Computed values

compound & space group & case & functional & remark & mean electron effective mass [electron masses] \\
\hline
Mg1 Pb6 S6 Se2 Zn1 & Imm2 & - & DFT-r2SCAN & - & 0.29 \\
SrCaZrPbO6 & R3 & - & DFT-r2SCAN & - & 0.58 \\
Cs2 K2 Se1 Te1 & Imma & - & DFT-r2SCAN & - & 0.29 \\
Ba2 Ca1 O12 Pb1 Ti4 & Fmm2 & - & DFT-HSE06 & - & 0.79 \\
Hf2 S3 Se1 & Pm & isolated sheet, 2-layer slab & GAM & - & 0.45 \\
Se1 Te2 Zn3 & Cc & - & GAM & - & 0.10 \\
ZrTeS4 & C2/m & sheet, 3 layers & DFT (LDA) & doubtful & 0.18 \\
Br6 Ca1 Pb2 & C2/m & - & DFT-HSE06 & - & 0.53 \\